Calculated properties

molecular N2 at an interstitial site in a-In-Zn-O (In:Zn atomic ratio 2:1), site beside a cavity, molecular N2 when q = 0, metal-bonded through only one N, N–In bond length 2.61 Å, n-type limit with EF at the CBM, vs. N2 gas by HSE06 (relaxed in HSE06) (remark: a learned potential made the glass; not checked against measurements; without dispersion; one site in one model) => defect formation energy, q = 0 1.67 eV
amorphous In-Ga-Zn oxide (In:Ga:Zn = 2:1:2), In atom (neighbours O at 2.10, 2.13, 2.18, 2.34 and 2.46 Å; H at 1.92 Å; nearest metal In at 3.07 Å; 1.92 Å from the defect) at an O vacancy holding two H (charge +2; as one H on metal and a hydroxyl; the missing O was bonded to 2 In and 2 Zn; nearest metals In at 2.2 Å, In at 2.6 Å, Zn at 2.7 Å, Zn at 3.0 Å and In at 3.8 Å) by r2SCAN meta-GGA (remark: not checked against measurements; a learned potential made the glass; the structure isn't a minimum in HSE06; without the cell's charged background, about 0.2 eV higher per unit of positive charge; with the core hole its sign may differ) => initial-state chemical shift of the In 1s binding energy from its mean in the defect-free film 0.36 eV, change in the atom's initial-state In 1s binding energy on introducing the defect 0.10 eV